Calculated properties

| crystal | space group | system | theory | remark | result |
|---|---|---|---|---|---|
| triclinic Si3GeCSn | No. 1 | - | r2SCAN meta-GGA | - | directionally averaged hole effective mass (harmonic mean) 0.250 m_0 |
| monoclinic HgInGaSe4 | No. 5 | - | DFT (PBE) | - | directionally averaged hole effective mass (harmonic mean) 0.263 m_0 |
| Hf4Si3GeO16 | P-43m | - | DFT (PBE) | doubtful | directionally averaged hole effective mass (harmonic mean) 2.198 m_0 |
| monoclinic W3S5Se | No. 8 | - | GLLB-SC | - | directionally averaged hole effective mass (harmonic mean) 0.728 m_0 |
| rhombohedral ScInO3 | No. 155 | - | DFT (PBEsol) | doubtful | directionally averaged hole effective mass (harmonic mean) 1.404 m_0 |
| In2AlGaO6 | Cm | - | r2SCAN meta-GGA | doubtful | directionally averaged hole effective mass (harmonic mean) 3.711 m_0 |
| monoclinic ScInSi2O7 | No. 5 | - | r2SCAN meta-GGA | - | directionally averaged hole effective mass (harmonic mean) 2.452 m_0 |
| CsKH2F4 | I422 | - | PBE+D3(BJ) | - | directionally averaged hole effective mass (harmonic mean) 2.963 m_0 |
| NaLiS2 | C2/m | - | DFT (PBE) | doubtful | directionally averaged hole effective mass (harmonic mean) 1.319 m_0 |
| 2H-MoTe2 | No. 194 | nanosheet, 2 monolayers | vdW-DF-cx | doubtful | directionally averaged hole effective mass (harmonic mean) 4.393 m_0 |
| tetragonal Al2InGaP4 | No. 111 | - | DFT (PBE) | - | directionally averaged hole effective mass (harmonic mean) 0.269 m_0; mixing energy relative to In3GaP4 and Al3GaP4 in the P-43m structure 10.37 meV/atom |
| monoclinic MgZnCl4 | No. 12 | nanosheet, 1-layer | PBEsol+D3 | doubtful | directionally averaged hole effective mass (harmonic mean) 1.127 m_0 |
| monoclinic ZrPtS2Se2 | No. 6 | - | r²SCAN+rVV10 | - | directionally averaged hole effective mass (harmonic mean) 0.726 m_0 |
| rhombohedral Ga5PAs4 | No. 160 | - | DFT (PBEsol) | - | directionally averaged hole effective mass (harmonic mean) 0.097 m_0; Voigt–Reuss–Hill shear modulus 45.02 GPa; aggregate Young's modulus Y (VRH) 111.9 GPa; C11 139.8 GPa; C12 42.51 GPa |
| InAlO3 | R32 | - | DFT-LDA | doubtful | directionally averaged hole effective mass (harmonic mean) 1.677 m_0 |
| tetragonal Na3SbS4 | - | - | DFT (PBE) | - | directionally averaged hole effective mass (harmonic mean) 1.058 m_0; highest Γ-point phonon frequency of the simulation cell 377.6 cm⁻¹ |
| tetragonal BaPbHf2O6 | No. 123 | - | revPBE | doubtful | directionally averaged hole effective mass (harmonic mean) 1.791 m_0 |
| In2TeSe | R3m | sheet, 3 layers | PBE+D3(BJ) | - | directionally averaged hole effective mass (harmonic mean) 1.247 m_0 |
| monoclinic Sn2PtS3Se3 | No. 8 | nanosheet, 1-layer | rVV10 | - | directionally averaged hole effective mass (harmonic mean) 0.419 m_0 |
| PbSe | - | sheet | optB88-vdW | - | directionally averaged hole effective mass (harmonic mean) 0.147 m_0 |
| InGaP2 | Amm2 | - | r2SCAN meta-GGA | - | directionally averaged hole effective mass (harmonic mean) 0.209 m_0 |
| triclinic Li4Ge2Se5S | No. 1 | - | DFT (PBE) | doubtful | directionally averaged hole effective mass (harmonic mean) 0.661 m_0 |
| monoclinic NaBiZrTiO6 | No. 8 | - | revPBE | doubtful | directionally averaged hole effective mass (harmonic mean) 1.784 m_0 |
| hexagonal MoSeTe | No. 186 | - | rev-vdW-DF2 | - | directionally averaged hole effective mass (harmonic mean) 1.176 m_0; Voigt–Reuss–Hill shear modulus 33.71 GPa; aggregate Young's modulus Y (VRH) 81.27 GPa; C11 149.9 GPa; C12 35.33 GPa |